## stillwellite-type BaBPO5, T/K = 600
r2SCAN meta-GGA results
lattice thermal conductivity (a): 0.93 W/(m K)
lattice thermal conductivity (b): 0.93 W/(m K)
lattice thermal conductivity (c): 3.0 W/(m K)